First-principles data

We ran HSE06 on r2SCAN+rVV10 geometries on GaN (wurtzite), Zn content 25% and Ge content 25% of cation sites (cell and ions relaxed to zero stress, single Ga24Zn12Ge12N48 SQS cell) (remark: this method missed its lab check) and found that its computed band gap (counting any defect levels) is 1.97 eV.
When a Li-on-Ga substitution (LiGa) in zincblende gallium antimonide (F-43m) is calculated with DD-RSH-CAM (remark: a further charge may be stable), the highest thermodynamically stable charge state is 0.00 e and the lowest stable defect charge state is -2 e.
When the gas-phase protolysis WH2Cp2 + HBr → WHCp2Br + H2 is calculated with ωB97M-V//ωB97X-D3(BJ) (remark: this method missed its lab check on activation energies), the Δ‡H at 298 K (singlet PES, referenced to separated reactants) is 92.4 kJ mol⁻¹.
When the product complex of the gas-phase oxygen transfer Rh(EtCp) + N2O → RhO(EtCp) + N2 (on the triplet surface) is calculated with r2SCAN-D4//ωB97X-D3(BJ) (remark: not checked against measurements), the enthalpy change from the free reactants at 298 K is -285.0 kJ mol⁻¹.
When cleavage through a sheet of Bi on Cu sites in the (111) plane of Cu (Fm-3m) (18.09 Bi per nm² or 1 per primitive cell of the plane, neutral cell, cut between atomic planes 2.06 Å apart) is calculated with RPBE on rescaled r2SCAN geometries (remark: not checked against measurements; the guests by themselves already part the crystal), the change in unrelaxed cleavage energy per Bi atom with respect to the pristine crystal is -0.60 eV, the rigid-block cohesive strength estimated at the separation of maximum traction in r2SCAN is 4.02 GPa and the relative change in cohesive strength vs. the pure crystal (estimated at the r2SCAN peak-stress separation) is -76.8 %.
When an O vacancy holding two H (charge 0) in amorphous Ga-Zn oxide (Ga:Zn = 1:2) is calculated with r²SCAN (remark: not checked against measurements; a learned potential made the glass; with the core hole its sign may differ; some sites include a lasting rearrangement of the glass), the initial-state O 1s binding energy shift (averaged over O atoms within 4 Å of the defect, relative to the same atoms in the defect-free structure, mean of 7 sites) is 0.01 eV, the initial-state ΔEB(O 1s) (mean for the defect's O neighbors within 4 Å, referenced to the same atoms in the defect-free cell, lowest of 7 sites) is -0.17 eV, the initial-state O 1s BE shift (avg. over O within 4 Å of the defect vs. same atoms without it, max. of 7 sites) is 0.13 eV and the O 1s initial-state core-level shift, 1σ across 7 sites, per-site mean over O within 4 Å of the defect, relative to the same atoms without the defect is 0.11 eV.
We ran rev-vdW-DF2 on SiH3 on Si-terminated PtSi(011) (cell axes b < a < c) pre-covered with 15.8 Si/nm² (1.58 nm² surface supercell) (remark: this method missed its lab check on clean surfaces; the surface itself rearranges; the layer rearranges into a lower form than its reference; the search may have missed a lower arrangement of the layer) and found that its ΔE_form (ref. SiH4(g) and H2(g)) is -0.87 eV and its ΔΔE_ads vs. clean surface (positive = weaker binding) is 0.03 eV.
When W/Ta(100) (single adatom) is calculated with r2SCAN+rVV10 (remark: this method missed its lab check on metal adatoms), the adsorption energy referenced to the isolated gas-phase atom (negative if bound) is -7.321 eV.
We ran r²SCAN on Y diffusion along the (10-11)[1-210] symmetric tilt grain boundary in hcp Ru (remark: this method missed its lab check) and found that its diffusion activation energy along [1-210], including any defect formation is 3.48 eV, its diffusion activation energy along [10-1-2], including any defect formation is 4.21 eV, its change in diffusion activation energy from bulk to boundary (direction of lowest activation energy) is -0.84 eV and its lowest grain-boundary diffusion activation energy relative to bulk, including the segregation energy is -1.61 eV.
We ran LDA on PBEsol geometries on a-Ru60Ta15N25 (formed by rapid cooling of the melt) (remark: its elements have begun to separate, so it may depend on the cell's size; a learned potential made the glass) and found that its electronic DOS N(εF) per atom is 0.72 states/(eV atom).
We ran B3LYP-D4/C-PCM on the second transition state in the aqueous cleavage of the Si-N bond of Si(NH2)2-NH in the ring Si(NH2)2NH(SiH2NH)3 (a cluster model of silicon nitride) by HF2⁻ (3 further explicit waters, etchant at 1 mol/L, associative path; at this point: 2 H transfers) and found that its Si–N distance to the leaving group is 1.874 Å and its magnitude of the unstable-mode frequency is 891 1/cm.
We ran PBEsol on r2SCAN geometries on the recoil ejection of SiH2 from the surface of dimerized Si0.5Ge0.5(100) (2×1) precovered with one H per dimer atom and loaded with an additional 2.4 HF per nm² (center-of-mass impulse on SiH2 along the outward normal, with its Si atom 2.95 Å below the highest atom and 2 Si-Ge bonds to the substrate, cell area 1.22 nm², T = 0 K) (remark: not checked against measurements) and found that its ΔE for removal of neutral SiH2 to infinity (all atoms frozen) is 4.70 eV.
When V_O with added N near the a-Hf0.5Zr0.5O2/a-SiO2 interface (d_int = 1.2 Å (in a-Hf0.5Zr0.5O2, from interface #1)) is calculated with HSE (remark: one site in one model), the total spin magnetization in charge state -1 is 0.00 Bohr magnetons, the shortest bond distance from the N atom, to a neighbouring Hf, charge state -1 is 2.010 Å and the intrinsic atomic orbital charge, N atom, q = -1 is -0.90 e.
When Ru(Me-amd)2(CO)2 adsorbed on Al-terminated RuAl(100) precovered with 22.3 Ru per nm² (1.61 nm² cell, Me-amd: N,N'-dimethylacetamidinate) is calculated with r2SCAN+rVV10//rev-vdW-DF2 (remark: the same calculation in rev-vdW-DF2 missed its lab check on clean surfaces; may include the slab's own magnetism; an adsorbed state may be short-lived; the search may have missed a lower arrangement of the layer), the ΔE_ads (negative for stable adsorption) is -6.92 eV.
When an N atom (bonded to 2 C and W, and to Mg of the surface; one of 2 alike) of intact adsorbed W(NtBu)2(NMe2)2 on clean MgO(100) surface (θ = 0.57 nm⁻²) is calculated with r2SCAN+rVV10, the bonded N–C distance is 1.46 Å, the bonded N–W distance is 2.13 Å, the N–Mg(surf) bond length is 2.18 Å and the Δz above the uppermost heavy atom of the adsorbate-free surface is 2.3 Å.
We ran r²SCAN on an O atom (bonded to 3 Ga; 2.72 Å from the defect) at interstitial H (charge -1; as H on metal; nearest metals Ga at 1.7 Å, In at 1.9 Å, Ga at 3.1 Å, Ga at 3.2 Å and In at 3.2 Å) in amorphous In-Ga oxide (In:Ga = 1:2) (remark: such values missed their lab check; a learned potential made the glass; usually not the lowest form at this charge; includes a lasting rearrangement of the glass) and found that its NQCC C_Q for ¹⁷O is 5.34 MHz and its ηQ is 0.39.
We ran rev-vdW-DF2//r2SCAN+rVV10 on adsorbed MoO2Cl2 on clean NiO(100) (not dissociated, surface concentration 0.73E14 cm-2) (remark: not checked against measurements; no Hubbard U) and found that its binding energy to the surface (negative if bound) is -1.78 eV.
We ran HSE on Nb on Cd's site in Mg3CdTe4 (P-43m) (an ordered alloy) and found that its lowest stable defect charge state is 0.00 e.
We ran ωB97X-D3(BJ) on the saddle point (TS) located for the gas-phase silylation Hf(N(CH3)2)4 + SiH2Cl2 → Hf(N(CH3)2)3(SiHCl2) + HN(CH3)2 (reaction step 1 of 2 on the singlet potential energy surface) and found that its scissile Hf–N bond distance is 2.18 Å, its Mayer bond order (MBO) of the Hf–N bond cleaved during the reaction is 0.65, its scissile H–Si bond distance is 1.86 Å, its Mayer bond order (MBO) of the H–Si bond cleaved during the reaction is 0.76, its separation of the hafnium and silicon atoms between which the reaction forms a bond is 4.28 Å and its Mayer bond order of the Hf–Si bond formed in the reaction is 0.04.
We ran GGA-PBEsol on (Gd + Ta)-doped rutile TiO2 (16-f.u. cell, Ti sites substituted with 1 Gd and 1 Ta) (clamped single-domain crystal at 0 K, lowest-energy atomic arrangement found, optimized at zero stress, space group Cm, referred to ideal rutile axes a ≤ b) (remark: the same calculation in r2SCAN+rVV10 missed its lab check; the rutile cell can't hold a distortion that may lower it; functionals disagree on how polar it is; the cell is polar, so this may be a frozen ferroelectric's response; undoped rutile TiO2 comes out much too soft) and found that its average total (electronic + ionic) dielectric constant is 222, its static relative permittivity along the a axis is 233, its static εr along b is 233 and its total (ionic + electronic) dielectric constant in the c direction is 200.
We ran RPBE ΔSCF on r2SCAN+rVV10 geometries on a Ga atom (in C4H10Ga; bonded to 2 C, and to N and Ti of the surface) of the adsorbed product of the step GaEt3 → GaEt2* + Et* on clean TiN(100) surface (θ = 0.86 nm⁻²) (remark: not checked against measurements; the product may have lower forms) and found that its ΔBE Ga 2p3/2 + φ (ref. Ga bonded to 3 C in gaseous GaEt3, φ of the adsorbate-free surface) is -3.76 eV.
When Pt in an interstitial position (Pt_i) in sphalerite zinc telluride is calculated with DD-RSH-CAM (remark: a lower state may be missing; a charge may not be stable; this method missed its lab check on levels), the ZPL position for electron capture by a center of charge +1 is 2.47 eV, the structural relaxation energy after a defect of charge +1 captures an electron is 0.17 eV, the mean phonon energy Eph for capture of an electron by the +1 charge state is 20 meV, the lower limit of the Huang-Rhys parameter for electron capture at q = +1 is 8.7, the classical CC-diagram barrier to nonradiative electron trapping by a defect of charge +1 is 7.56 eV and the PL band maximum ħω_max for radiative capture of a CBM electron in charge state +1 is 2.29 eV.
When substitutional B on the Ta site in amorphous Ta75Si25 (averaged over sites) is calculated with PBEsol on r2SCAN geometries (remark: not checked against measurements; a learned potential made the glass; some hops differ from the host atom's; sites were chosen for an easy hop of the host's atom), the vacancy binding energy, Eb, with a neighbouring Ta vacancy (positive if attractive) is -0.12 eV and the excess activation energy of vacancy-mediated hopping over Ta's own (hop barrier difference less vacancy binding) is 0.73 eV.
When Ir hopping between interstitial positions in Nb2N (diniobium nitride) (P-31m) is calculated with optB86b-vdW on r2SCAN geometries (remark: not checked against measurements; a lower, disordered structure isn't counted), the migration barrier within the (001) plane is 0.62 eV, the Em (3D) is 1.89 eV and the highest saddle-point energy along the Ir diffusion path relative to bulk Ir is 6.44 eV.
When Cl trapped at a vacancy of Co in CoSi (cobalt monosilicide) (P2_13) (Cl with 5 Si and 2 Co neighbors, including Co vacancy formation, chemical potentials from gaseous Cl2 for Cl and the pure element for Co) is calculated with PBEsol on rescaled r2SCAN geometries (remark: not checked against measurements), the solution energy without ZPE correction is 6.08 eV and the dissolution energy with r2SCAN zero-point correction is 6.11 eV.
When interstitial H near the interface of SiO2 on relaxed Si0.75Ge0.25(001) (0.2 Å into the Si0.75Ge0.25 from interface 1, 2 Si neighbours at charge +1, 1 Si at charge -1) is calculated with TASK (remark: one site in one model; shallow levels aren't counted; its depth differs with its charge), the stable defect charge at EF − EV = 0, with EV that of Si0.75Ge0.25 is 1 e and the charge state with the lowest formation energy for EF at the CBM of Si0.75Ge0.25 is -1 e.
We ran dielectric-dependent range-separated hybrid r2SCAN on free-standing hexagonal BN monolayer with one N atom replaced by Ag (remark: the conduction band edge is a weakly bound state; such values missed their lab check) and found that its trap depth Ec − Et (+1/+2) is 7.14 eV, its trap depth Ec − Et (0/+1) is 5.04 eV and its trap depth Ec − Et (-1/0) is 1.29 eV.
We ran HSE06 on r2SCAN geometries on interstitial C at the Si core of the Lomer edge dislocation in SiC (silicon carbide) (F-43m) (Burgers vector 1/2⟨110⟩, line along ⟨110⟩, glide plane (001), core structure: 5/7 ring, one defect per 12.3 Å of line) (remark: the same calculation in r2SCAN missed its lab check in Si; the crystal between the cell's cores is strongly sheared) and found that its dislocation binding energy for a Fermi level 0.34 eV above the valence band maximum, positive if attractive is 3.74 eV and its dislocation binding energy for a Fermi level 2.18 eV above the valence band maximum, positive if attractive is 4.40 eV.
We ran GGA-PBEsol on wurtzite GaN with Ca on 25% of the cation sites and Sn on 25% of the cation sites (stress-free, one quasi-random Ga24Ca12Sn12N48 cell, lowest unconstrained path found for polarization reversal in 48 formula units) (remark: not checked against measurements) and found that its energy barrier for polarization reversal is 63.9 meV per formula unit.
When diffusion of the interstitial O along the coincidence interface of NiAl(110) with O-terminated α-quartz SiO2(0001) (commensurate 15:8 interface supercell, rotated 30°, SiO2 strained 2.9%/0.8%) is calculated with RPBE (remark: the same calculation in r2SCAN missed its lab check; an idealized interface; some host atoms leave their sites in the lowest form), the activation energy for migration along [001] is 2.03 eV, the activation energy for migration along [1-10] is 2.03 eV, the lowest-direction migration energy relative to bulk is 1.94 eV and the migration barrier in the easiest direction minus the bulk's, plus the segregation energy is -1.13 eV.
When the gas-phase formation of Sc(CH3)3 and Al(CH3)2Cl from Sc(CH3)2Cl and Al(CH3)3 via ligand exchange is calculated with collision-limit rate theory on PW6B95-D3(BJ)//ωB97X-D3(BJ) (remark: not checked against measurements; no saddle was found, and the real rate may be far lower; the pair may be trapped as a complex), the base-10 logarithm of an upper limit to the limiting high-pressure rate constant k∞ in cm³ molecule⁻¹ s⁻¹ at 100 °C is -18.1, the base-10 logarithm of an upper limit to the limiting high-pressure rate constant k∞ in cm³ molecule⁻¹ s⁻¹ at 200 °C is -16.1, the base-10 logarithm of an upper limit to the limiting high-pressure rate constant k∞ in cm³ molecule⁻¹ s⁻¹ at 300 °C is -14.7 and the base-10 logarithm of an upper limit to the limiting high-pressure rate constant k∞ in cm³ molecule⁻¹ s⁻¹ at 400 °C is -13.8.
We ran r²SCAN on Mo diffusion along the coincidence interface of Ru(0001) with Ta-terminated WC-type TaN(0001) (commensurate 16:13 interface supercell, rotated 13.9°, TaN strained 2.2%/2.2%) (remark: this method missed its lab check; an idealized interface; metastable, as the host can rebuild around the defect) and found that its Em of the substitutional Mo–Ru vacancy pair along [2-1-10] is 2.78 eV and its Em of the substitutional Mo–Ru vacancy pair along [01-10] is 2.78 eV.